Computed values

Formula & Case & Functional & Remark & Result \\
\hline
(0001)-oriented β-Si$_{3}$N$_{4}$ covered by NH$_{2}$ and NH species at respective areal densities of 6.0 and 6.0 per nm² & etch step (*N)2(*NH)SiCl + Cl2(g) → (*N)(*NH)SiCl2 + *NCl (Cl2 breaking the Si-N back bond (to *N)), 1.50 nm² cell & transition-state theory on rev-vdW-DF2//r2SCAN+rVV10 & r2SCAN+rVV10 missed its lab check on barriers; a lower path may exist & decadic logarithm of the barrier-crossing frequency per vacant site in s⁻¹ from the gas at 1 Torr and 250 °C -26.6; decadic logarithm of the barrier-crossing frequency per vacant site in s⁻¹ from the gas at 1 Torr and 600 °C -15.2; log10(k/s⁻¹) for barrier crossing from the adsorbed state at 25 °C -49.2; log10(k/s⁻¹) for barrier crossing from the adsorbed state at 250 °C -22.9; log10(k/s⁻¹) for barrier crossing from the adsorbed state at 600 °C -8.9 \\
α-cristobalite SiO$_{2}$(101) slab with 4.9 single Si–OH groups per square nanometer of surface & reaction O-Zr(NMe2)3* + H2 → O-ZrH(NMe2)2* + HNMe2 (co-reactant's ligand exchange; following O-H* + Zr(NMe2)4 → O-Zr(NMe2)3* + HNMe2; the grafted Zr is bonded to one O and one OH of the surface), 1.63 nm² cell & transition-state theory on HSE06-D3(BJ)//r2SCAN+rVV10 & r2SCAN+rVV10 missed its lab check on barriers; the products lie above the transition state; the starting surface has a lower form & log10 of the number of barrier crossings per second per free site from the gas at 1 Torr and 100 °C -7.6; log10 of the number of barrier crossings per second per free site from the gas at 1 Torr and 200 °C -5.2; log10 of the number of barrier crossings per second per free site from the gas at 1 Torr and 300 °C -3.6; log10 of the number of barrier crossings per second per free site from the gas at 1 Torr and 400 °C -2.5 \\
fluorinated beta-Ga$_{2}$O$_{3}$(010), 11.6 F/nm² & ligand transfer F* + PCl3 → Cl* + PFCl2, which hands Cl to a top Ga atom (originally bonded to 3 F and 2 O), 1.37 nm² cell & transition-state theory on rev-vdW-DF2//r2SCAN+rVV10 & r2SCAN+rVV10 missed its lab check on barriers; the surface is metastable, as it has a lower form & common logarithm of the reaction frequency per free site in s⁻¹ at 150 °C, gas supplied at 1 Torr 1.8; common logarithm of the reaction frequency per free site in s⁻¹ at 250 °C, gas supplied at 1 Torr 1.7; common logarithm of the reaction frequency per free site in s⁻¹ at 350 °C, gas supplied at 1 Torr 1.6; log10(k/s⁻¹) from the adsorbed state at 150 °C 6.3; log10(k/s⁻¹) from the adsorbed state at 250 °C 7.5; log10(k/s⁻¹) from the adsorbed state at 350 °C 8.3 \\
ScF3(100) at its fivefold site & ligand transfer F* + SiBr4 → Br* + SiFBr3, which hands Br to a top Sc atom (originally bonded to 5 F), 1.62 nm² cell & transition-state theory on RPBE//r2SCAN+rVV10 & r2SCAN+rVV10 missed its lab check on barriers; this method's largest rise lies between other states & common logarithm of the reaction frequency per free site in s⁻¹ at 150 °C, gas supplied at 1 Torr -9.2; common logarithm of the reaction frequency per free site in s⁻¹ at 250 °C, gas supplied at 1 Torr -7.5; common logarithm of the reaction frequency per free site in s⁻¹ at 350 °C, gas supplied at 1 Torr -6.2 \\
Si$_{0.5}$Ge$_{0.5}$(100)-2×1 with one Cl saturating the dangling bond of each dimer atom & etch step (*Ge)2SiCl2 + H(g) → (*Ge)SiHCl2 + *Ge• (H• breaking the Si-Ge back bond, from the Si side; once the site has reacted with 1 Cl2), at a site with one Si that starts bonded to Cl at 2.03, Cl at 2.09, Ge at 2.37 and Ge at 2.43 Å, whose 2.43 Å bond breaks, 1.22 nm² cell & transition-state theory on r2SCAN+rVV10 & this method missed its lab check on barriers; a lower path may exist; for an etchant aimed at that atom, though a free one may go elsewhere; includes the strain of a crowded layer; one random arrangement of the alloy; semilocal DFT tends to lower or remove radicals' barriers; the saddle may be that of another motion & decadic logarithm of the barrier-crossing frequency per vacant site in s⁻¹ from the gas at 1 Torr and 25 °C 5.3; decadic logarithm of the barrier-crossing frequency per vacant site in s⁻¹ from the gas at 1 Torr and 250 °C 5.2; decadic logarithm of the barrier-crossing frequency per vacant site in s⁻¹ from the gas at 1 Torr and 600 °C 5.2 \\
hydroxylated α-Al$_{2}$O$_{3}$(0001) with 15.3 bridging OH per nm² & reaction O-H* + Ge2H6 → O-GeH3* + GeH4 (first ligand exchange; GeH3 = germyl), 1.37 nm² cell & transition-state theory on r2SCAN+rVV10 & this method missed its lab check on barriers & log10 of the number of barrier crossings per second per free site from the gas at 1 Torr and 100 °C -17.2; log10 of the number of barrier crossings per second per free site from the gas at 1 Torr and 200 °C -13.3; log10 of the number of barrier crossings per second per free site from the gas at 1 Torr and 300 °C -10.7; log10 of the number of barrier crossings per second per free site from the gas at 1 Torr and 400 °C -8.9; log10(k/s⁻¹) from the adsorbed state at 100 °C -10.9; log10(k/s⁻¹) from the adsorbed state at 200 °C -6.1 \\
amorphous InGaZnO4 with 6.9 OH per nm² & reaction O-Hf(C5H5)(NMe2)2* + H2O → O-Hf(C5H5)(NMe2)(OH)* + HNMe2 (co-reactant's ligand exchange; following O-H* + HfCp(NMe2)3 → O-Hf(C5H5)(NMe2)2* + HNMe2; the grafted Hf is bonded to two O of the surface), 1.16 nm² cell & transition-state theory on rev-vdW-DF2//r2SCAN+rVV10 & r2SCAN+rVV10 missed its lab check on barriers; a higher saddle may lie on the way; a lower path may exist; one patch of a glass that a learned potential made; the products lie above the transition state; the saddle may be that of another motion & log10 of the number of barrier crossings per second per free site from the gas at 1 Torr, 100 °C 4.7; log10 of the number of barrier crossings per second per free site from the gas at 1 Torr, 200 °C 4.4; log10 of the number of barrier crossings per second per free site from the gas at 1 Torr, 300 °C 4.2; log10 of the number of barrier crossings per second per free site from the gas at 1 Torr, 400 °C 4.1; log10(k/s⁻¹) from the adsorbed state at 100 °C 4.8; log10(k/s⁻¹) from the adsorbed state at 200 °C 6.8 \\
Si(110), with one H on each top Si atom & etch step (*Si)(*SiH)2Si(OH) + HF(g) → (*SiH)2SiF(OH) + *SiH (HF breaking the Si-Si back bond), 1.25 nm² cell & transition-state theory on r2SCAN+rVV10 & this method missed its lab check on barriers & decadic logarithm of the barrier-crossing frequency per vacant site in s⁻¹ from the gas at 1 Torr and 25 °C -22.1; decadic logarithm of the barrier-crossing frequency per vacant site in s⁻¹ from the gas at 1 Torr and 250 °C -11.2; decadic logarithm of the barrier-crossing frequency per vacant site in s⁻¹ from the gas at 1 Torr and 600 °C -5.3; log10(k/s⁻¹) for barrier crossing from the adsorbed state at 25 °C -19.5; log10(k/s⁻¹) for barrier crossing from the adsorbed state at 250 °C -5.7; log10(k/s⁻¹) for barrier crossing from the adsorbed state at 600 °C 1.6 \\
Ge(100)-2×1 with the dangling bond of every dimer atom saturated by one H & etch step (*Ge)2(*GeH)GeBr + HF(g) → (*Ge)2GeBrF + *GeH2 (HF breaking the Ge-Ge dimer bond), 1.28 nm² cell & transition-state theory on RPBE//r2SCAN+rVV10 & r2SCAN+rVV10 missed its lab check on barriers & decadic logarithm of the barrier-crossing frequency per vacant site in s⁻¹ from the gas at 1 Torr and 25 °C -22.7; decadic logarithm of the barrier-crossing frequency per vacant site in s⁻¹ from the gas at 1 Torr and 250 °C -11.6; decadic logarithm of the barrier-crossing frequency per vacant site in s⁻¹ from the gas at 1 Torr and 600 °C -5.5 \\
4H-SiC(11$\bar{2}$0):H surface & reaction Al(CH3)3(g) + H* → Al(CH3)2* + CH4(g) (exchange with a surface group; the two bonds swap partners) at a surface Si atom, 1.07 nm² cell & transition-state theory on HSE06-D3(BJ)//r2SCAN+rVV10 with a CCSD(T) cluster correction & not checked against measurements & log10 of the number of barrier crossings per second per free site from the gas at 1 Torr and 1100 °C -3.6; log10 of the number of barrier crossings per second per free site from the gas at 1 Torr and 1350 °C -2.8; log10 of the number of barrier crossings per second per free site from the gas at 1 Torr and 1600 °C -2.2; log10(k/s⁻¹) from the adsorbed state at 1100 °C 5.4; log10(k/s⁻¹) from the adsorbed state at 1350 °C 6.4; log10(k/s⁻¹) from the adsorbed state at 1600 °C 7.2 \\
adsorbate-free Ni(111) & etch step CF4(g) → CF3 (on 1 Ni) + F (on 3 Ni) (CF4 breaking its C-F bond), 0.83 nm² cell & transition-state theory on rev-vdW-DF2//r2SCAN+rVV10 & not checked against measurements & common logarithm of the reaction frequency per free site in s⁻¹ at 25 °C, gas supplied at 1 Torr -22.5; common logarithm of the reaction frequency per free site in s⁻¹ at 250 °C, gas supplied at 1 Torr -11.1; common logarithm of the reaction frequency per free site in s⁻¹ at 600 °C, gas supplied at 1 Torr -4.8; log10(k/s⁻¹) from the adsorbed state at 25 °C -14.3 \\
pristine rutile GeO$_{2}$(110) & etch step PF3(g) → F (on 1 Ge) + PF2 (on 1 O) (PF3 breaking its P-F bond), 1.07 nm² cell & transition-state theory on HSE06-D3(BJ)//r2SCAN+rVV10 & not checked against measurements; sensitive to the slab's thickness & decadic logarithm of the barrier-crossing frequency per vacant site in s⁻¹ from the gas at 1 Torr and 250 °C -0.8; decadic logarithm of the barrier-crossing frequency per vacant site in s⁻¹ from the gas at 1 Torr and 600 °C 0.0; log10(k/s⁻¹) for barrier crossing from the adsorbed state at 25 °C -2.1; log10(k/s⁻¹) for barrier crossing from the adsorbed state at 250 °C 4.1; log10(k/s⁻¹) for barrier crossing from the adsorbed state at 600 °C 7.4 \\
β-phase ZrF$_{4}$($\bar{1}$11) & ligand transfer F* + Zn(CH3)2 → CH3* + ZnF(CH3), which hands CH3 to a top Zr atom (originally bonded to 6 F), 1.80 nm² cell & transition-state theory on RPBE//r2SCAN+rVV10 & r2SCAN+rVV10 missed its lab check on barriers; the products lie above the transition state & common logarithm of the reaction frequency per free site in s⁻¹ at 150 °C, gas supplied at 1 Torr -13.9; common logarithm of the reaction frequency per free site in s⁻¹ at 250 °C, gas supplied at 1 Torr -11.0; common logarithm of the reaction frequency per free site in s⁻¹ at 350 °C, gas supplied at 1 Torr -9.0 \\
fluorinated ($\bar{1}$11) facet of m-ZrO$_{2}$ carrying 18.0 F per square nanometre & ligand transfer F* + In(CH3)3 → CH3* + InF(CH3)2, which hands CH3 to a top Zr atom (originally bonded to 5 F and 3 O), 1.33 nm² cell & transition-state theory on HSE06-D3(BJ)//r2SCAN+rVV10 & r2SCAN+rVV10 missed its lab check on barriers; a lower path may exist; the products lie above the transition state; the starting site has a lower form; the surface is metastable, as it has a lower form & common logarithm of the reaction frequency per free site in s⁻¹ at 150 °C, gas supplied at 1 Torr 0.7; common logarithm of the reaction frequency per free site in s⁻¹ at 250 °C, gas supplied at 1 Torr 0.4; common logarithm of the reaction frequency per free site in s⁻¹ at 350 °C, gas supplied at 1 Torr 0.3; log10(k/s⁻¹) from the adsorbed state at 150 °C 5.2; log10(k/s⁻¹) from the adsorbed state at 250 °C 6.4; log10(k/s⁻¹) from the adsorbed state at 350 °C 7.1 \\
otherwise H-covered 2×1 surface of diamond(001) & reaction H(g) + NH2* → NH* + H2(g) (abstraction by a radical) at a surface C atom, a neighbouring C bears H, 1.01 nm² cell & transition-state theory on ωB97M-V//r2SCAN+rVV10 & r2SCAN+rVV10 missed its lab check on barriers & log10 of the number of barrier crossings per second per free site from the gas at 1 Torr, 700 °C 3.2; log10 of the number of barrier crossings per second per free site from the gas at 1 Torr, 900 °C 3.6; log10 of the number of barrier crossings per second per free site from the gas at 1 Torr, 1100 °C 3.9 \\
(0001) surface of GaN, hydrogen-terminated away from the reaction site & reaction H2O(g) + CH3* → OH* + CH4(g) (exchange with a surface group; the molecule's H atom bonds to the surface group's C atom, and the rest of the molecule stays on the surface) at a surface Ga atom, H on three top atoms in four, a neighbouring Ga bears H, 1.05 nm² cell & transition-state theory on HSE06-D3(BJ)//r2SCAN+rVV10 & not checked against measurements & log10 of the number of barrier crossings per second per free site from the gas at 1 Torr, 700 °C 4.3; log10 of the number of barrier crossings per second per free site from the gas at 1 Torr, 900 °C 3.9; log10 of the number of barrier crossings per second per free site from the gas at 1 Torr, 1100 °C 3.7; log10(k/s⁻¹) from the adsorbed state at 700 °C 8.6; log10(k/s⁻¹) from the adsorbed state at 900 °C 9.3; log10(k/s⁻¹) from the adsorbed state at 1100 °C 9.8 \\
a-HfO$_{2}$ with 6.7 OH/nm² & reaction O-H* + ZnEt2 → O-ZnEt* + C2H6 (first ligand exchange), 1.19 nm² cell & transition-state theory on rev-vdW-DF2//r2SCAN+rVV10 & r2SCAN+rVV10 missed its lab check on barriers; one patch of a glass that a learned potential made & log10 of the number of barrier crossings per second per free site from the gas at 1 Torr, 100 °C 2.9; log10 of the number of barrier crossings per second per free site from the gas at 1 Torr, 200 °C 2.2; log10 of the number of barrier crossings per second per free site from the gas at 1 Torr, 300 °C 1.8; log10 of the number of barrier crossings per second per free site from the gas at 1 Torr, 400 °C 1.6; log10(k/s⁻¹) from the adsorbed state at 100 °C 6.2; log10(k/s⁻¹) from the adsorbed state at 200 °C 7.5 \\
clean, fully strained Ge$_{0.875}$Sn$_{0.125}$(001)-2×1, lattice-matched in plane to Ge (strain −1.9%) & reaction SiH3CH3(g) → SiH2CH3* + H* (dissociative adsorption) at the two atoms of one dimer (bare Ge and bare Ge), 2.56 nm² cell & transition-state theory on rev-vdW-DF2//r2SCAN+rVV10 & r2SCAN+rVV10 missed its lab check on barriers; a lower path may exist; one random arrangement of the alloy & log10 of the number of barrier crossings per second per free site from the gas at 1 Torr, 300 °C -1.9; log10 of the number of barrier crossings per second per free site from the gas at 1 Torr, 400 °C -1.3; log10 of the number of barrier crossings per second per free site from the gas at 1 Torr, 500 °C -0.9; log10(k/s⁻¹) from the adsorbed state at 300 °C 5.4; log10(k/s⁻¹) from the adsorbed state at 400 °C 6.4; log10(k/s⁻¹) from the adsorbed state at 500 °C 7.2 \\
zb-ZnS(110), bare & etch step HF(g) → F (on 1 Zn) + H (on 1 S), with the surface's Zn-S parted (HF splitting its H-F bond, starting over Zn and S), 1.22 nm² cell & transition-state theory on HSE06-D3(BJ)//r2SCAN+rVV10 & not checked against measurements & common logarithm of the reaction frequency per free site in s⁻¹ at 25 °C, gas supplied at 1 Torr -3.6; common logarithm of the reaction frequency per free site in s⁻¹ at 250 °C, gas supplied at 1 Torr -0.9; common logarithm of the reaction frequency per free site in s⁻¹ at 600 °C, gas supplied at 1 Torr 0.7; log10(k/s⁻¹) from the adsorbed state at 25 °C -2.7; log10(k/s⁻¹) from the adsorbed state at 250 °C 3.9; log10(k/s⁻¹) from the adsorbed state at 600 °C 7.4 \\
clean (110) surface of NiAl & etch step CH3Cl(g) → CH3 (on 1 Al) + Cl (on 1 Al and 2 Ni) (CH3Cl breaking its C-Cl bond), 0.92 nm² cell & transition-state theory on RPBE//r2SCAN+rVV10 & not checked against measurements & common logarithm of the reaction frequency per free site in s⁻¹ at 25 °C, gas supplied at 1 Torr -14.7; common logarithm of the reaction frequency per free site in s⁻¹ at 250 °C, gas supplied at 1 Torr -6.9; common logarithm of the reaction frequency per free site in s⁻¹ at 600 °C, gas supplied at 1 Torr -2.5 \\
clean (110) surface of GaP & etch step CH3Cl(g) → CH3 (on 1 P) + Cl (on 1 Ga) (CH3Cl breaking its C-Cl bond), 1.25 nm² cell & transition-state theory on r2SCAN+rVV10 & not checked against measurements & common logarithm of the reaction frequency per free site in s⁻¹ at 25 °C, gas supplied at 1 Torr -0.3; common logarithm of the reaction frequency per free site in s⁻¹ at 250 °C, gas supplied at 1 Torr 0.6; common logarithm of the reaction frequency per free site in s⁻¹ at 600 °C, gas supplied at 1 Torr 1.3; log10(k/s⁻¹) from the adsorbed state at 25 °C 1.1; log10(k/s⁻¹) from the adsorbed state at 250 °C 5.8; log10(k/s⁻¹) from the adsorbed state at 600 °C 8.3 \\
F-terminated wurtzite ZnO(10$\bar{1}$0) with 11.9 F/nm² & ligand transfer F* + CF3COOH → CF3COO* + HF, which hands CF3COO to a top Zn atom (originally bonded to 4 F and 1 O), 1.34 nm² cell & transition-state theory on RPBE//r2SCAN+rVV10 & r2SCAN+rVV10 missed its lab check on barriers; a lower path may exist; the barrier may be largely the molecule's release from another site; the saddle may be that of another motion; the surface is metastable, as it has a lower form & common logarithm of the reaction frequency per free site in s⁻¹ at 150 °C, gas supplied at 1 Torr -9.1; common logarithm of the reaction frequency per free site in s⁻¹ at 250 °C, gas supplied at 1 Torr -7.4; common logarithm of the reaction frequency per free site in s⁻¹ at 350 °C, gas supplied at 1 Torr -6.3 \\
H-covered Ge(001)-2×1 & reaction SiH2Cl2(g) + H* → SiHCl2* + H2(g) (exchange with a surface group; the two bonds swap partners) at a surface Sn atom next to Ge, 2.56 nm² cell & transition-state theory on r2SCAN+rVV10 & not checked against measurements; a lower path may exist & log10 of the number of barrier crossings per second per free site from the gas at 1 Torr, 300 °C -14.3; log10 of the number of barrier crossings per second per free site from the gas at 1 Torr, 400 °C -11.9; log10 of the number of barrier crossings per second per free site from the gas at 1 Torr, 500 °C -10.1; log10(k/s⁻¹) from the adsorbed state at 300 °C -5.4; log10(k/s⁻¹) from the adsorbed state at 400 °C -2.7; log10(k/s⁻¹) from the adsorbed state at 500 °C -0.7 \\
bare MgO(100) & reaction Si2Cl6 → SiCl3* + SiCl3* (dissociative adsorption; SiCl3 = trichlorosilyl), 1.41 nm² cell & transition-state theory on r2SCAN+rVV10 & this method missed its lab check on barriers & log10 of the number of barrier crossings per second per free site from the gas at 1 Torr, 400 °C -1.8; log₁₀ of the first-order rate constant for crossing the barrier from the start of the path, in s⁻¹, at 100 °C 2.9; log₁₀ of the first-order rate constant for crossing the barrier from the start of the path, in s⁻¹, at 200 °C 4.8; log₁₀ of the first-order rate constant for crossing the barrier from the start of the path, in s⁻¹, at 300 °C 6.1; log₁₀ of the first-order rate constant for crossing the barrier from the start of the path, in s⁻¹, at 400 °C 7.0 \\